r2SCAN+rVV10 predicts that CsCl-type CsF in Pm-3m has a lowest optical phonon frequency of 106 1/cm and a width of the negative-permittivity region between 30 and 330 cm⁻¹ of 132 1/cm.

r²SCAN gives Pa2Re3Al9 in Cmcm an E_form of -0.35 eV/atom.

HSE predicts that Mg(OH)F in Pmn21 has a calculated smallest direct gap of 7.02 eV, a density ρ of 2.85 g/cm³ and a formation energy ΔEcp relative to the most competing phases of 12 meV atom⁻¹. As measured, Mg(OH)F (phase not stated) has a density of 2.743 g/cm³ (X-ray density, X-ray cell volume).

r2SCAN, for the best-conducting or the mean polarisation gives NaNiGe in P4/nmm (wavelength: 633, thickness: 10) a lowest plasmon excitation energy (polarization-averaged or polarized along the best-conducting direction) of 13.74 eV.

a learned potential, harmonic, on a structure that the potential relaxed and DFT didn't gives Na8SnSi6O18 in R-3m (element: Na) a frequency of the softest zone-centre optic mode with a machine-learning interatomic potential (negative when imaginary) of 33 1/cm, a highest Γ-point phonon frequency without LO-TO splitting (machine-learning potential) of 1124 1/cm, a minimum phonon frequency over cell-doubling q-points with a machine-learned interatomic potential (negative values denote imaginary frequencies) of -103 1/cm, a largest imaginary phonon frequency from a machine-learning potential (given as negative, 0 if none) of -103 1/cm and a MLIP maximum phonon frequency of 1213 1/cm.

Boltzmann equation in PET-MAD (on a structure that the potential relaxed and DFT didn't) gives MgZn2P2 in P-3m1 (temperature: 300, grain: 50) a MLIP-BTE mean free path Λ50 at 50% thermal conductivity accumulation at 300 K of 15.2 nm and a direction-averaged κL for 50 nm grains at 300 K from the phonon BTE with an MLIP of 2.1 W/mK.

HSE predicts that NaSrBiF6 in P3 has a calculated smallest direct gap of 7.02 eV and a density ρ of 5.69 g/cm³.

GGA-PBEsol gives BiF3 in P63/mmc (window: 120 400) a highest Γ-point phonon frequency without LO–TO splitting of 446 1/cm.